Relaxed structures from a DFT study of interstitial H near the interface of amorphous SiO2 on β-Ga2O3(010)

They can include metastable forms and reference structures, such as a clean host or a free molecule. Learned potentials proposed many of the starting structures, and made any amorphous part.

A periodic cell (Ga64HO176Si40, charge +1), relaxed in r2SCAN:
281
Lattice="12.2476 0 0 -2.7362 11.2917 0 0 0 24.9266" pbc="T T T"
O 1.225 3.104 0.144
O 8.757 5.14 0.354
Ga 9.796 6.729 0.45
O 9.943 2.732 0.454
Ga 6.733 5.095 0.51
O 7.63 10.503 0.542
Ga 0.211 4.533 0.583
Ga 4.109 0.945 0.667
O 6.099 1.373 0.841
O 5.218 4.226 0.758
O 4.597 7.045 0.792
O 8.41 8.065 0.766
O 3.978 9.621 0.786
O 1.114 6.104 0.886
O 2.23 0.674 1.035
O 0.561 8.826 0.994
Ga 5.572 10.379 0.977
Ga -2.138 11.214 0.998
Ga 2.886 6.392 1.177
O -1.491 6.813 2.039
O -0.722 4.123 2.181
Ga 0.395 7.463 2.176
Ga 2.895 9.546 2.209
O -2.22 9.784 2.186
O 0.02 1.185 2.325
Ga 4.452 3.836 2.287
O 6.94 5.892 2.274
Ga 7.082 1.527 2.424
O 3.781 2.136 2.383
O 7.832 3.215 2.382
Ga 9.747 3.381 2.381
Ga 5.666 7.195 2.399
O 6.331 8.922 2.366
O 1.788 10.956 2.37
O 8.347 0.181 2.512
Ga 1.89 1.78 2.486
O 3.148 5.138 2.504
O 2.433 7.704 2.489
Ga 8.274 9.071 2.471
Ga 0.245 4.28 3.747
Ga 7.272 4.582 3.737
O 9.257 4.811 3.728
Ga 9.883 6.56 3.689
Ga -1.069 9.918 3.699
Ga 11.233 0.873 3.784
O 10.018 2.243 3.83
O 8.608 7.875 3.844
O 0.056 8.477 3.782
O 3.952 9.606 3.833
O 2.281 0.39 3.904
Ga 4.308 0.641 3.909
O 1.553 2.989 3.9
O 5.447 3.998 3.86
O 0.902 6.013 3.891
Ga 2.865 6.402 3.931
O 4.731 6.881 3.938
Ga 5.779 10.187 3.93
O 7.83 10.421 3.864
O 6.114 1.306 3.957
O -0.714 4.025 5.298
O 7.034 5.684 5.344
O -1.458 6.705 5.291
Ga 0.362 7.313 5.349
O -2.036 9.691 5.29
O -0.056 1.075 5.353
Ga 1.774 1.645 5.373
O 3.784 1.941 5.392
O 7.754 3.173 5.356
Ga 9.711 3.412 5.359
Ga 4.589 3.601 5.411
H 2.404 4.371 5.382
O 3.177 4.959 5.424
Ga 5.806 7.036 5.438
O 2.399 7.563 5.432
O 6.351 8.817 5.369
Ga 8.366 9.09 5.374
Ga 2.988 9.366 5.367
O 1.729 10.697 5.425
O 8.352 0.033 5.454
Ga 7.162 1.416 5.459
O 9.959 2.171 6.822
O 1.565 2.891 6.814
Ga 0.272 4.204 6.834
O 9.236 4.702 6.817
Ga 9.773 6.48 6.822
O 8.576 7.867 6.825
Ga -1.046 9.842 6.846
O 2.289 0.339 6.893
Ga 11.192 0.829 6.874
O 6.089 1.173 6.937
Ga 7.258 4.478 6.878
O 0.929 5.945 6.871
O 4.772 6.787 6.941
O 0.137 8.441 6.896
O 3.962 9.515 6.924
Ga 5.815 10.094 6.92
O 7.842 10.368 6.875
Ga 4.273 0.578 6.962
O 5.408 3.903 6.997
Ga 2.905 6.316 7.039
Ga 1.799 1.664 8.312
O 7.738 3.06 8.336
Ga 9.73 3.288 8.342
O -0.692 3.917 8.337
Ga 8.338 9.049 8.343
O 8.306 0.017 8.418
O -0.01 0.982 8.383
O 7.111 5.667 8.387
O -1.488 6.603 8.379
Ga 0.34 7.218 8.446
O 2.335 7.577 8.435
O 6.322 8.784 8.387
O -2.053 9.604 8.372
Ga 7.045 1.347 8.501
O 3.765 1.953 8.467
O 3.148 5.058 8.461
Ga 5.819 6.972 8.502
Ga 2.955 9.339 8.466
O 1.711 10.691 8.509
Ga 4.435 3.739 8.626
O 10.075 2.06 9.84
O 1.451 2.755 9.815
O 9.322 4.543 9.756
O 8.524 7.777 9.759
Ga 11.268 0.72 9.939
Ga 0.278 4.154 9.861
Ga 7.37 4.347 9.896
O 0.89 5.875 9.913
Ga 9.722 6.364 9.892
Ga -1.092 9.688 9.942
Ga 5.803 10.124 9.87
O 7.816 10.333 9.852
O 2.257 0.173 9.962
O 6.014 1.169 10.023
Ga 2.882 6.257 9.999
O 4.775 6.862 9.991
O -0.083 8.2 10.028
O 3.949 9.583 9.979
Ga 4.205 0.6 10.056
O 5.523 4.096 10.077
O 7.86 3.075 11.24
Ga 1.756 1.621 11.276
Ga 9.73 3.156 11.323
O 3.484 5.037 11.345
O 2.367 7.54 11.326
Ga 8.13 8.725 11.308
O 3.597 1.848 11.417
O -0.651 3.789 11.434
Ga 5.311 5.734 11.374
O 7.244 5.701 11.394
O 9.9 9.567 11.385
O 8.171 0.105 11.486
O 6.308 9.134 11.504
O 0.046 0.809 11.592
Ga 6.989 1.532 11.575
Ga 3.071 9.186 11.58
O 9.868 6.153 11.699
Ga 0.568 7.148 11.662
O 1.61 10.39 11.758
Ga 3.453 3.488 12.2
Si 8.43 6.223 12.488
Si -2.258 10.755 12.492
O 1.64 3.14 12.55
Si 5.567 10.156 12.583
O -0.044 8.513 12.71
Si 0.295 4.111 12.787
O 0.594 5.662 12.759
O 8.142 7.755 12.841
O -0.709 11.077 12.846
O 9.825 2.27 12.907
O 5.892 1.523 12.985
O 4.148 9.555 12.979
Si 0.548 9.964 12.966
O 5.085 6.266 13.121
O 4.604 3.748 13.717
O 9.044 10.415 13.706
O 8.524 5.279 13.786
O 6.444 10.628 13.826
O -0.389 3.455 14.085
Si 5.737 2.531 14.192
Si 10.531 2.537 14.319
Si 4.546 5.393 14.325
O 7.096 3.266 14.545
O 1.086 10.015 14.488
Si 7.799 10.855 14.67
O 2.998 5.534 14.803
O 10.817 1.104 15.037
Si 8.297 4.242 15.001
O 9.597 3.375 15.325
O 5.086 1.813 15.454
O 5.533 5.435 15.57
O 1.304 7.521 15.579
Si 1.269 9.141 15.844
O 7.711 9.907 15.953
Si 2.327 6.34 16.064
O 7.929 4.963 16.388
O 7.068 7.396 16.417
O 2.683 9.569 16.494
O 5.201 9.234 16.578
Si 6.635 5.878 16.669
O 3.598 7.106 16.733
Si 6.763 8.92 16.808
Si 4.635 2.014 16.979
O 0.15 9.518 16.954
O 3.113 1.491 17.059
O 1.617 5.29 17.103
Si 3.826 8.659 17.169
O 4.708 3.575 17.414
O 5.582 1.183 17.994
O 6.108 5.606 18.178
O 0.811 1.909 18.301
O 10.535 2.196 18.394
O 7.004 9.082 18.379
O 8.767 11.008 18.442
Si 2.327 1.41 18.468
O 7.979 2.041 18.531
Si 1.081 5.494 18.648
Si -0.009 9.705 18.56
Si 5.267 4.346 18.744
O -0.531 5.414 18.755
O 3.717 8.638 18.789
Si 11.732 1.252 18.912
O 1.589 6.989 18.956
O -1.147 8.665 19.016
O -0.479 11.184 18.966
Si 6.524 1.756 19.184
Si 9.264 2.711 19.242
O 9.379 4.316 19.372
O 1.347 9.485 19.417
Si 7.856 10.007 19.356
O 3.102 2.347 19.524
O 6.063 3.252 19.635
Si 2.362 8.24 19.598
O 4.083 4.83 19.724
O 1.595 4.461 19.799
Si 10.555 5.304 19.88
O 9.838 6.711 20.149
Si 10.156 8.277 20.248
Si 2.978 3.772 20.296
O 8.764 9.055 20.263
O 6.472 0.729 20.42
O 6.909 10.858 20.351
O 11.67 1.188 20.552
O 9.276 2.141 20.762
O 2.654 7.858 21.125
Si 10.179 0.865 21.191
O -1 4.876 21.303
O -1.384 8.678 21.649
Si 5.759 0.404 21.841
O 4.245 0.956 21.828
O 3.199 3.425 21.865
O 3.236 10.131 22.183
Si 2.859 8.604 22.535
O 10.082 0.595 22.737
Si 3.434 2.033 22.758
Si 11.102 4.226 22.755
O -0.24 2.893 22.854
O 9.523 3.828 22.948
O 6.546 1.247 22.976
O 1.92 1.447 22.977
O 4.074 7.747 23.248
Si -1.864 8.759 23.172
O 1.517 8.463 23.436
O 8.83 9.325 23.358
O 10.367 7.297 23.809
Si 0.771 2.115 23.852
O 6.387 6.281 24.049
O -0.868 9.745 23.989
O 4.074 2.243 24.2
O -0.876 5.02 24.152
Si 5.299 7.438 24.223
O 6.226 8.822 24.3
Si 7.012 1.593 24.434
O 7.493 3.175 24.423
O -0.144 0.888 24.515
Ga 10.205 0.956 24.468
Si 9.017 3.74 24.452
Si 0.715 9.475 24.465
O 1.555 10.814 24.463
Si 7.812 9.11 24.566
O 8.337 0.673 24.793

A periodic cell (Ga64HO176Si40, charge +1), relaxed in r2SCAN:
281
Lattice="12.2476 0 0 -2.7362 11.2917 0 0 0 24.9266" pbc="T T T"
O 1.22 3.12 0.132
O 8.747 5.133 0.337
O 9.931 2.729 0.447
Ga 9.771 6.719 0.434
Ga 6.715 5.071 0.504
O 7.654 10.505 0.524
Ga 4.109 0.977 0.649
Ga 0.197 4.536 0.582
O 6.097 1.364 0.829
O 5.199 4.215 0.775
O 4.59 7.056 0.799
O 8.403 8.057 0.755
O 3.968 9.622 0.799
O 1.094 6.107 0.941
O 0.605 8.905 0.94
O 2.228 0.66 1.002
Ga 5.569 10.372 0.982
Ga -2.145 11.201 0.969
Ga 2.881 6.405 1.225
O -1.495 6.809 2.016
Ga 0.341 7.544 2.05
O -0.761 4.131 2.167
Ga 2.889 9.55 2.226
O -2.196 9.764 2.164
O 0.009 1.155 2.303
Ga 4.451 3.84 2.32
O 6.953 5.869 2.262
O 6.354 8.946 2.337
Ga 7.069 1.51 2.418
O 3.775 2.133 2.363
O 7.802 3.205 2.388
Ga 9.7 3.383 2.377
Ga 5.731 7.21 2.362
O 1.778 10.957 2.376
O 8.357 0.186 2.509
Ga 1.895 1.718 2.48
O 3.182 5.179 2.549
O 2.391 7.699 2.529
Ga 8.293 9.079 2.467
O 9.245 4.811 3.716
Ga 9.886 6.553 3.688
O 0.013 8.368 3.742
Ga -1.058 9.884 3.697
Ga 11.243 0.861 3.782
O 10.056 2.262 3.822
Ga 0.133 4.072 3.752
Ga 7.239 4.563 3.765
O 8.616 7.875 3.835
O 3.957 9.618 3.836
O 2.284 0.351 3.897
Ga 4.302 0.663 3.912
O 6.107 1.298 3.948
O 1.521 2.909 3.867
O 5.408 4.003 3.904
O 4.84 6.972 3.927
Ga 5.783 10.197 3.937
O 7.841 10.417 3.859
Ga 3.05 6.465 3.984
O 0.987 5.735 4.173
H 1.596 5.283 4.828
O 7.748 3.17 5.346
O -0.741 3.972 5.348
O -1.446 6.68 5.292
O -2.017 9.664 5.287
O -0.05 1.059 5.353
Ga 1.786 1.652 5.385
O 3.757 1.969 5.38
Ga 9.687 3.388 5.388
Ga 4.392 3.729 5.432
O 3.158 5.133 5.434
O 7.052 5.683 5.357
Ga 0.361 7.334 5.402
O 2.352 7.627 5.387
O 6.371 8.841 5.373
Ga 8.376 9.092 5.379
Ga 2.983 9.402 5.372
O 1.719 10.722 5.426
O 8.346 0.05 5.451
Ga 7.13 1.422 5.46
Ga 5.855 7.053 5.474
O 9.937 2.147 6.841
O 1.551 2.859 6.846
O 9.22 4.689 6.828
Ga 9.77 6.462 6.826
O 8.579 7.859 6.822
O 2.288 0.335 6.9
Ga 11.2 0.834 6.881
O 6.083 1.169 6.947
Ga 0.305 4.2 6.852
Ga 7.221 4.462 6.885
O 0.905 5.961 6.912
O 0.135 8.459 6.916
O 3.967 9.533 6.92
Ga -1.052 9.851 6.859
Ga 5.821 10.11 6.922
O 7.855 10.37 6.877
Ga 4.267 0.592 6.975
O 5.368 3.899 6.982
Ga 2.942 6.247 7.016
O 4.799 6.833 6.96
Ga 1.795 1.652 8.331
O 7.725 3.058 8.338
Ga 9.728 3.288 8.349
O -0.692 3.915 8.342
Ga 8.338 9.046 8.346
O 8.315 0.021 8.424
O -0.014 0.971 8.397
O 7.104 5.657 8.394
O -1.494 6.605 8.382
O 2.354 7.553 8.418
O 6.332 8.793 8.392
O -2.059 9.599 8.379
Ga 7.044 1.34 8.507
O 3.765 1.938 8.478
O 3.153 5.039 8.479
Ga 5.831 6.981 8.521
Ga 0.353 7.2 8.456
Ga 2.956 9.32 8.458
O 1.715 10.679 8.51
Ga 4.444 3.724 8.631
O 10.074 2.059 9.848
O 1.448 2.746 9.83
O 9.319 4.538 9.763
O 8.516 7.77 9.761
Ga 0.275 4.146 9.87
Ga 7.367 4.342 9.903
O 0.891 5.866 9.929
Ga 9.72 6.36 9.894
Ga -1.089 9.677 9.946
Ga 5.804 10.122 9.873
O 7.817 10.328 9.867
O 2.256 0.163 9.967
Ga 11.263 0.716 9.951
O 6.016 1.159 10.028
Ga 2.891 6.254 9.992
O 4.783 6.862 10.003
O -0.074 8.193 10.028
O 3.952 9.578 9.972
Ga 4.208 0.581 10.063
O 5.521 4.085 10.09
O 7.861 3.07 11.247
Ga 1.758 1.612 11.289
Ga 9.73 3.155 11.33
O 2.372 7.537 11.321
Ga 8.127 8.721 11.31
O 3.599 1.839 11.422
O -0.651 3.787 11.446
O 3.485 5.042 11.356
Ga 5.312 5.732 11.382
O 7.245 5.696 11.401
O 9.903 9.556 11.389
O 8.174 0.1 11.49
O 6.303 9.125 11.508
O 0.046 0.801 11.6
Ga 6.991 1.526 11.577
Ga 3.077 9.181 11.572
O 9.869 6.152 11.7
Ga 0.577 7.136 11.662
O 1.614 10.388 11.749
Ga 3.456 3.485 12.193
Si 8.433 6.221 12.491
Si -2.256 10.744 12.493
O 1.645 3.135 12.559
Si 5.567 10.149 12.586
O -0.033 8.507 12.708
Si 0.3 4.106 12.796
O 0.598 5.658 12.772
O 8.143 7.752 12.845
O -0.706 11.07 12.844
O 9.826 2.266 12.913
O 5.896 1.517 12.987
O 4.144 9.555 12.979
Si 0.554 9.961 12.96
O 5.09 6.273 13.126
O 4.611 3.749 13.712
O 9.049 10.408 13.71
O 8.531 5.275 13.79
O 6.447 10.618 13.829
O -0.385 3.448 14.093
Si 5.74 2.531 14.188
Si 10.534 2.532 14.323
Si 4.55 5.392 14.323
O 7.099 3.262 14.547
O 1.093 10.02 14.481
Si 7.803 10.849 14.67
O 3.001 5.531 14.802
O 10.82 1.098 15.04
Si 8.302 4.237 15.002
O 9.6 3.369 15.331
O 5.082 1.817 15.449
O 5.536 5.433 15.569
O 1.308 7.526 15.573
Si 1.277 9.146 15.836
O 7.721 9.903 15.955
Si 2.328 6.343 16.057
O 7.932 4.958 16.39
O 7.077 7.393 16.411
O 2.693 9.572 16.482
O 5.211 9.231 16.573
Si 6.64 5.876 16.664
O 3.6 7.107 16.728
Si 6.772 8.915 16.806
O 0.162 9.527 16.949
Si 4.629 2.022 16.971
O 3.105 1.503 17.051
O 1.614 5.296 17.097
Si 3.833 8.659 17.157
O 4.704 3.584 17.407
O 5.574 1.191 17.988
O 6.11 5.613 18.174
O 0.805 1.917 18.294
O 10.53 2.209 18.383
O 7.012 9.076 18.378
O 8.758 11.019 18.432
Si 2.322 1.42 18.46
O 7.971 2.059 18.513
Si 1.075 5.505 18.638
Si -0.002 9.715 18.553
Si 5.262 4.356 18.735
O -0.537 5.425 18.747
O 3.72 8.644 18.778
Si 11.724 1.263 18.901
O 1.582 7.001 18.943
O -1.142 8.676 19.008
O -0.476 11.194 18.959
Si 6.52 1.769 19.172
Si 9.257 2.723 19.227
Si 7.855 10.016 19.349
O 9.373 4.327 19.365
O 1.351 9.494 19.416
O 3.093 2.36 19.516
O 6.055 3.261 19.63
Si 2.366 8.247 19.583
O 4.077 4.845 19.71
O 1.587 4.476 19.793
Si 10.547 5.318 19.869
O 9.826 6.725 20.128
Si 10.157 8.287 20.236
Si 2.972 3.787 20.284
O 8.774 9.08 20.263
O 6.902 10.864 20.341
O 6.479 0.74 20.406
O 11.659 1.199 20.541
O 9.263 2.147 20.747
O 2.67 7.855 21.107
Si 10.168 0.874 21.178
O -1.011 4.899 21.299
O -1.379 8.667 21.641
Si 5.764 0.416 21.823
O 4.253 0.978 21.811
O 3.198 3.445 21.853
O 3.244 10.14 22.154
Si 2.866 8.615 22.509
O 10.073 0.608 22.725
Si 3.44 2.054 22.742
Si 11.1 4.236 22.744
O -0.233 2.909 22.836
O 9.523 3.827 22.938
O 6.555 1.246 22.963
O 1.927 1.465 22.966
Si -1.858 8.767 23.162
O 4.064 7.759 23.25
O 8.827 9.306 23.343
O 1.506 8.502 23.388
Si 0.774 2.13 23.837
O 10.413 7.323 23.834
O -0.87 9.784 23.955
O -0.88 5.026 24.146
O 6.369 6.277 24.055
O 4.078 2.275 24.183
Si 5.286 7.44 24.226
O 6.221 8.823 24.301
Si 7.014 1.581 24.425
O 7.487 3.168 24.417
Si 9.011 3.732 24.439
Si 0.724 9.539 24.399
O 1.567 10.871 24.408
O -0.142 0.9 24.493
Ga 10.207 0.954 24.459
Si 7.81 9.107 24.556
O 8.337 0.66 24.788

A periodic cell (Ga64HO176Si40, charge -1), relaxed in r2SCAN:
281
Lattice="12.2476 0 0 -2.7362 11.2917 0 0 0 24.9266" pbc="T T T"
O 1.199 3.093 0.094
O 8.772 5.137 0.35
O 9.966 2.737 0.392
Ga 0.238 4.565 0.542
Ga 9.75 6.751 0.529
O 7.59 10.499 0.487
Ga 6.689 5.037 0.591
Ga 4.108 0.951 0.682
O 6.118 1.355 0.835
O 4.615 7.068 0.793
O 8.389 8.083 0.776
O 4.016 9.65 0.79
O 1.112 6.14 0.869
O 2.188 0.644 0.973
O 5.242 4.122 0.968
O 0.418 8.81 0.98
Ga 5.59 10.432 1.018
Ga -2.181 11.193 0.984
Ga 2.875 6.48 1.2
O -0.713 4.159 2.137
O -1.51 6.83 2.081
Ga 0.406 7.476 2.22
Ga 2.945 9.58 2.235
O -2.252 9.776 2.185
O -0.044 1.157 2.263
O 3.767 2.066 2.292
O 7.901 3.26 2.332
O 7.004 5.98 2.255
Ga 7.088 1.609 2.419
Ga 1.868 1.746 2.436
Ga 9.79 3.405 2.371
Ga 5.672 7.226 2.408
O 6.334 8.968 2.363
O 1.771 10.927 2.378
O 8.366 0.253 2.522
Ga 4.396 3.83 2.523
O 3.158 5.244 2.487
O 2.412 7.779 2.49
Ga 8.256 9.081 2.499
Ga 0.258 4.324 3.733
Ga 7.34 4.678 3.739
O 9.288 4.846 3.748
Ga 9.903 6.602 3.737
Ga -1.102 9.934 3.708
Ga 11.257 0.905 3.788
O 10.057 2.286 3.834
O 1.373 2.885 3.821
O 0.855 6.072 3.845
O 0.007 8.502 3.799
O 3.992 9.665 3.842
O 2.252 0.392 3.878
Ga 4.288 0.654 3.901
O 6.104 1.325 3.93
O 5.64 4.054 3.919
O 4.743 6.957 3.943
O 8.6 7.897 3.873
O 7.826 10.454 3.881
H 3.419 3.564 3.957
Ga 2.869 6.348 4.027
Ga 5.799 10.257 3.952
Ga 4.33 3.749 5.283
O -0.696 4.079 5.299
O -1.459 6.751 5.339
O -2.062 9.708 5.309
O -0.045 1.073 5.365
Ga 7.125 1.477 5.446
Ga 1.787 1.695 5.351
O 7.805 3.194 5.383
Ga 9.74 3.439 5.372
O 7.115 5.785 5.381
Ga 0.369 7.374 5.37
O 2.332 7.668 5.407
O 6.353 8.861 5.392
Ga 8.35 9.107 5.401
Ga 2.995 9.401 5.353
O 1.718 10.697 5.404
O 8.347 0.098 5.469
O 3.772 1.872 5.466
O 3.154 5.22 5.529
Ga 5.798 7.057 5.456
O 9.984 2.196 6.833
O 1.549 2.887 6.827
Ga 0.337 4.261 6.806
Ga 7.201 4.484 6.829
O 9.24 4.718 6.849
O 2.259 0.341 6.93
Ga 4.257 0.604 6.911
Ga 11.207 0.853 6.882
O 6.09 1.177 6.938
O 5.344 3.916 6.898
O 0.883 6.022 6.921
Ga 9.76 6.496 6.853
O 8.575 7.896 6.863
O 0.117 8.491 6.934
O 3.964 9.563 6.923
Ga -1.076 9.868 6.866
Ga 5.812 10.134 6.917
O 7.838 10.398 6.907
Ga 2.93 6.309 7.017
O 4.804 6.888 6.991
Ga 1.781 1.688 8.293
O 7.731 3.078 8.336
Ga 9.743 3.339 8.319
O -0.665 3.951 8.316
O 8.321 0.039 8.437
O -0.018 0.99 8.411
O 7.098 5.659 8.387
O -1.505 6.637 8.416
Ga 0.341 7.238 8.441
O 2.348 7.593 8.445
O 6.333 8.822 8.426
Ga 8.333 9.074 8.364
O -2.07 9.622 8.41
Ga 7.054 1.362 8.48
O 3.754 1.983 8.483
Ga 4.451 3.777 8.546
O 3.143 5.081 8.494
Ga 5.845 7.003 8.521
Ga 2.947 9.36 8.452
O 1.713 10.723 8.489
O 10.077 2.089 9.84
O 1.451 2.757 9.825
Ga 0.286 4.168 9.846
O 9.322 4.554 9.771
O 8.5 7.784 9.782
Ga 7.352 4.343 9.865
Ga 9.709 6.379 9.911
Ga 5.79 10.128 9.871
O 7.815 10.349 9.912
O 2.268 0.174 9.991
Ga 4.198 0.686 9.961
Ga 11.258 0.742 9.956
O 6.022 1.185 10.009
O 0.888 5.89 9.954
Ga 2.897 6.287 9.987
O 4.793 6.892 10.012
O -0.058 8.218 10.043
O 3.932 9.605 9.984
Ga -1.077 9.696 9.954
O 5.503 4.104 10.058
O 7.846 3.096 11.247
Ga 1.766 1.614 11.269
Ga 9.722 3.195 11.304
O 2.384 7.537 11.348
Ga 8.118 8.753 11.314
O 3.613 1.838 11.425
O -0.639 3.797 11.434
O 3.488 5.075 11.38
Ga 5.314 5.743 11.366
O 7.238 5.706 11.394
O 9.91 9.561 11.405
O 8.166 0.114 11.497
O 6.288 9.134 11.52
O 0.056 0.812 11.617
Ga 6.989 1.542 11.553
Ga 3.055 9.198 11.581
O 9.855 6.148 11.72
Ga 0.583 7.132 11.656
O 1.6 10.358 11.824
Ga 3.466 3.492 12.154
Si 8.409 6.235 12.487
Si -2.255 10.751 12.504
O 1.659 3.138 12.551
Si 5.548 10.162 12.584
O -0.049 8.464 12.749
Si 0.311 4.105 12.78
O 0.603 5.656 12.788
O 8.133 7.768 12.846
O 9.814 2.304 12.898
O -0.714 11.044 12.896
O 5.919 1.515 12.988
O 4.136 9.559 12.991
Si 0.537 9.921 12.996
O 5.119 6.262 13.135
O 4.615 3.736 13.708
O 9.025 10.42 13.711
O 8.484 5.293 13.795
O 6.419 10.634 13.837
O -0.371 3.436 14.081
Si 5.743 2.523 14.185
Si 10.531 2.549 14.304
Si 4.558 5.373 14.311
O 1.061 9.983 14.53
O 7.098 3.248 14.584
Si 7.778 10.861 14.664
O 3.013 5.525 14.805
O 10.791 1.112 15.034
Si 8.295 4.246 14.999
O 9.612 3.401 15.318
O 5.082 1.795 15.443
O 5.525 5.396 15.578
O 1.307 7.49 15.61
Si 1.255 9.109 15.872
O 7.687 9.915 15.955
Si 2.349 6.32 16.069
O 7.936 4.972 16.391
O 7.023 7.391 16.383
O 2.662 9.545 16.536
O 5.186 9.25 16.628
Si 6.626 5.866 16.658
O 3.613 7.095 16.746
Si 6.75 8.913 16.803
O 3.106 1.463 17.045
Si 4.63 1.988 16.965
O 0.131 9.472 16.982
O 1.652 5.261 17.11
Si 3.816 8.645 17.202
O 4.705 3.548 17.406
O 5.562 1.153 17.991
O 6.106 5.587 18.171
O 0.804 1.873 18.28
O 10.519 2.102 18.347
O 7.035 9.025 18.372
O 8.806 10.939 18.44
Si 2.324 1.384 18.456
O 7.963 1.986 18.505
Si 1.087 5.469 18.641
Si -0.025 9.673 18.584
Si 5.269 4.322 18.731
O -0.526 5.376 18.708
O 3.701 8.61 18.822
Si 11.734 1.195 18.889
O 1.576 6.967 18.963
O -1.169 8.641 19.037
O -0.48 11.163 18.968
Si 6.512 1.72 19.18
Si 9.261 2.65 19.195
O 9.387 4.255 19.285
O 1.328 9.456 19.443
Si 7.873 9.958 19.355
O 3.096 2.33 19.503
O 6.069 3.226 19.618
Si 2.343 8.212 19.63
O 4.083 4.807 19.706
O 1.595 4.439 19.794
Si 10.548 5.247 19.823
O 9.806 6.647 20.072
Si 2.98 3.749 20.287
Si 10.135 8.204 20.256
O 8.753 9.005 20.287
O 6.912 10.833 20.311
O 6.464 0.699 20.417
O 11.668 1.153 20.525
O 9.278 2.112 20.725
Si 10.176 0.836 21.169
O -1.01 4.81 21.233
O 2.623 7.825 21.154
O -1.399 8.531 21.66
Si 5.756 0.374 21.85
O 4.24 0.924 21.81
O 3.216 3.403 21.845
O 3.237 10.097 22.173
Si 2.867 8.572 22.567
O 10.06 0.557 22.705
Si 3.435 2.007 22.748
Si 11.113 4.193 22.712
O -0.277 2.824 22.798
O 1.913 1.443 22.939
O 9.521 3.859 22.928
O 6.545 1.226 22.967
O 4.086 7.7 23.237
Si -1.851 8.71 23.191
O 8.848 9.294 23.352
O 1.544 8.445 23.487
Si 0.753 2.09 23.821
O 10.384 7.287 23.897
O -0.837 9.752 23.889
O -0.766 5.024 24.037
O 6.335 6.158 24.063
O 4.091 2.226 24.172
Si 5.315 7.377 24.218
O 6.259 8.737 24.207
Ga 10.199 0.966 24.436
Si 7.012 1.592 24.428
O 7.487 3.175 24.391
Si 9.009 3.751 24.434
O -0.157 0.851 24.463
Si 7.802 9.095 24.544
Si 0.7 9.469 24.485
O 1.558 10.799 24.488
O 8.342 0.683 24.767
